At the r2SCAN level, the (100) surface of scandium indium nitride (Sc2InN3) (P4/nmm) (8.0-Å-thick slab) shows a surface energy per unit area of 2.62 J m-2.
At the PET-MAD-S 1.6 (machine-learned potential) level, the (101) surface of PdS (P42/mmc) (12.1 Å film) shows a surface energy per unit area of 0.87 J m-2.
At the r2SCAN level, the (010) surface of zirconium nickel silicide (Zr2NiSi2) (C2/m) (7.7-Å-thick slab) shows a surface energy per unit area of 2.44 J m-2.
At the BEEF-vdW level, the (110) surface of Ag-Cu compound Ag3Cu7 (P4mm) (7.7-Å-thick slab) (remark: doubtful: it includes the strain energy of another functional's geometry) shows a surface energy per unit area of 1.08 J m-2.
According to SevenNet-0 (machine-learned potential), the (010) surface of Ni-Ag-In compound NiAgIn2 (Imm2) (10.8-Å-thick slab) has a surface energy per unit area of 0.82 J m-2.
At the PBEsol level, the (010) surface of Zn4SSe3 (Cm) (3.9 Å film) shows a surface energy per unit area of 0.35 J m-2.
According to PET-MAD-S 1.6 (machine-learned potential), the (010) surface of Pt-In compound Pt5In2 (Cccm) (12.2-Å-thick slab) has a surface energy per unit area of 1.63 J m-2.
At the LDA level, the (010) surface of SrCO3 (P21/m) (5.1 Å film) (remark: doubtful: it includes the strain energy of another functional's geometry) shows a surface energy per unit area of 0.89 J m-2.